Calculations on the band of the bend of OH bonded to Hf (mixed with the torsion of OH bonded to Hf; 2 modes per cell) at the reacting site before the step Mo(CO)6 → Mo(CO)5* + CO on (-111) facet of monoclinic HfO2 hydroxylated to 2.3 terminal and 2.3 bridging OH sites per nm² (slab model with a cell area of 1.3 nm²) with PBEsol (remark: such values missed their lab check in r2SCAN+rVV10; less sure, as it couples to atoms that were held) yield a harmonic wavenumber (intensity-weighted mean) of 706 cm-1.
With rev-vdW-DF2, we obtain for SiI/Mo(321) (remark: this method missed its lab check) a formation energy (against SiH4(g), HI(g) and H2(g)) of -2.20 eV.
With RPBE on r²SCAN+rVV10 geometries, we obtain for single Y atom on freestanding pristine monolayer InSe (remark: the same calculation in r2SCAN+rVV10 missed its lab check; may not be converged) an energy relative to the free atom (at the transition state for passing through) of -1.20 eV.
Calculations on free-standing wz-GaN(0001) (bulk space group P6_3mc, thickness of 6 cation layers) (2×2 surface unit cell (35 Å²) with 3 each of NH2⁻ and H⁺ adsorbed on the positive and negative sides, respectively) with r²SCAN+rVV10 (remark: not checked against measurements) yield a change from the bulk in the spacing between cation layers 1 and 2 (counted from the polarization's positive face) of 0.3 %, a change from the bulk in the spacing between cation layers 2 and 3 (counted from the polarization's positive face) of -0.1 %, a change from the bulk in the spacing between cation layers 3 and 4 (counted from the polarization's positive face) of -0.1 %, a change from the bulk in the spacing between cation layers 4 and 5 (counted from the polarization's positive face) of -0.1 % and a change from the bulk in the spacing between cation layers 5 and 6 (counted from the polarization's positive face) of 0.2 %.
Calculations on gaseous InCl3(NH3)⁻ (doublet, anion of: amminetrichloroindium) with ωB97X-D3(BJ) yield a In-Cl distance (center to ligand) of 2.535 Å, a In-N distance of 2.361 Å, a smallest Cl-In-Cl angle of 117 degrees, a largest Cl-In-Cl angle of 118 degrees, a smallest Cl-In-N angle of 80 degrees and a largest Cl-In-N angle of 81 degrees.
Calculations on Ir(111) (clean surface) with r²SCAN on r²SCAN+rVV10 geometries yield a work function of 5.56 eV.
Calculations on an O atom (bonded to 2 In and 1 Ga; 3.94 Å from the defect) at interstitial H (charge -1; as a hydroxyl; nearest metals Zn at 2.3 Å, In at 2.6 Å, In at 2.7 Å, In at 2.8 Å and Ga at 2.9 Å) in amorphous InGaZnO4 with a low mass density of 4.75 g cm⁻³ with r2SCAN (remark: not checked against measurements; a learned potential made the glass; metals trap two of the electrons, and in HSE06 such forms are almost never as stable as charge +1; includes a lasting rearrangement of the glass; without the cell's charged background, about 0.2 eV higher per unit of positive charge; with the core hole its sign may differ) yield an initial-state O 1s binding-energy shift (relative to its element's mean in the defect-free film) of -0.12 eV and an initial-state O 1s binding-energy shift (relative to the same atom without the defect) of 0.13 eV.
With scalar-relativistic r²SCAN, we obtain for an isolated pair of neutral V and Lu atoms (lowest electronic state found, classical scattering by the repulsive part of the potential, by centre-of-mass energy) (remark: not checked against measurements) a momentum-transfer cross section (at 100 eV) of 3.90 Å², a momentum-transfer cross section (at 300 eV) of 2.52 Å², a momentum-transfer cross section (at 1000 eV) of 1.45 Å² and a momentum-transfer cross section (at 3000 eV) of 0.784 Å².